We ran r²SCAN+rVV10 on one Ga atom on substrate-free monolayer 1H-WS₂ with a W-centred vacancy including three of its first-shell S atoms (cut from the top face) (where it lands from above) and found that its closest Ga–S distance is 2.83 Å.